Computed values

Within HSE06, Ga6Fe5Mn in #71 (remark: not the ground state) is found to have a theoretical electronic band gap of 0.00 eV.
GaAlAsSb in P3m1 (on the lattice of GaAlPSb) was studied in r2SCAN, where its theoretical electronic band gap equals 0.00 eV.
ReRb2CsO4 in #113 was studied in B1WC, where its theoretical electronic band gap equals 3.27 eV.
C2H4O2SSe in #7 (at a pressure of 4.5 GPa) was studied in TM, where its theoretical electronic band gap equals 2.94 eV.
Within PBEsol, NbRb2Br2I4 in #139 is found to have a theoretical electronic band gap of 0.00 eV.
HgMgNa2F6 in #146 (ordered R3 structure with 77% unlike-atom pairs) was studied in rMS-RPBEl, where its theoretical electronic band gap equals 3.15 eV.
CsBaI3 in Cmcm was studied in HSE06, where its theoretical electronic band gap equals 4.76 eV.
Within GAM, Co5Ge3 in #65 (-1.2% biaxial strain parallel to (010)) is found to have a theoretical electronic band gap of 0.00 eV.
Cd3Mg2Se4Te in R3m was studied in HISS+SOC, where its theoretical electronic band gap equals 1.16 eV.
Within HSE06, LuCu2GeP in I4mm is found to have a theoretical electronic band gap of 0.00 eV.
Experiment gives As2O3 (phase not stated) a band gap of 4.0 eV. Within HSE06, As2O3 in P63mc is found to have a theoretical electronic band gap of 2.74 eV.
Experiment gives SnO2 (phase not stated) a band gap of 3.5 eV (before swift heavy ion irradiation). tin dioxide in #87 was studied in r2SCAN, where its theoretical electronic band gap equals 2.57 eV.